We ran r2SCAN on Cd4ZnSc6Si (space group Amm2) and found that its enthalpy of formation is -0.4 eV/atom.
We ran MACE-MPA-0 (machine-learned potential) on Cd5Sc6Si (space group Cmmm) and found that its enthalpy of formation is -0.3 eV/atom.
When Pt3Ba (space group R-3m) is calculated with r2SCAN+SOC (remark: doubtful: it includes the strain energy of another functional's geometry), the enthalpy of formation is -0.7 eV/atom.
When ordered Cs0.75Rb0.25BiH (space group P1) is calculated with PBEsol+D3(BJ) (remark: doubtful: it includes the strain energy of another functional's geometry), the enthalpy of formation is -0.2 eV/atom.